Calculated properties

compound  space group  system  theory  remark  result
GaN  P63mc  slip by 1/3[-12-10] on (10-10), between atomic planes 0.92 Å apart, between its closer planes  r2SCAN  not checked against measurements  unstable stacking fault energy (also relaxed sideways) 2734 mJ/m²; fraction of the slip at the energy's maximum (also relaxed sideways) 0.5
cubic zinc monoselenide  F4̄3m  γ-line for a rigid shift of 1/2[11̄0] on the (111) plane, shuffle set, normal strain of −3% (negative = compressive), energies as enthalpies at that constant normal stress  HSE06 on r2SCAN geometries  not checked against measurements  unstable stacking fault energy (relaxed only along the normal) 846 mJ/m²
cubic platinum dialuminide  Fm3̄m  γ-line for a rigid shift of 1/2[11̄0] on the (110) plane, d = 2.09 Å between the atomic planes on either side of the cut  RPBE on r2SCAN geometries  not checked against measurements  unstable stacking fault energy (also relaxed sideways) 766 mJ/m²
hexagonal titanium  P6₃/mmc  γ-line for a rigid shift of 1/3[1̄21̄0] on the (101̄0) plane, compressed by 3% perpendicular to the plane, with the work term for that constant stress included  RPBE on r2SCAN geometries  not checked against measurements  unstable stacking fault energy (relaxed only along the normal) 398 mJ/m²